OH-terminated amorphous InGaZnO₄ (6.9 OH nm⁻²), surface Ga atom (bonded to 3 O, and to Br of the adsorbate; 1.1 Å below the adsorbate-free surface's top heavy atom) beside reacted HBr (split into Br (on Ga) and H (on O)), at a coverage of 0.86/nm² by HSE06 ΔSCF on r²SCAN+rVV10 geometries (remark: its lab check passed, but had no case like this; one small patch, and a learned potential made the glass; the surface is metastable, as it has a lower form; other products may be lower) → core-level Ga 2p3/2 binding-energy shift (relative to the substrate's own line) 0.74 eV
(10-10) surface of GaN with one NH₂ group bound to each outermost gallium atom and one hydrogen atom to each outermost nitrogen atom, surface Ga atom (bonded to 4 N; 2.7 Å below the surface's top heavy atom; one of 6 alike) by PBEsol ΔSCF on r²SCAN+rVV10 geometries (remark: its lab check passed, but had no case like this) → core-level Ga 2p3/2 binding-energy shift (relative to the substrate's own line) 0.22 eV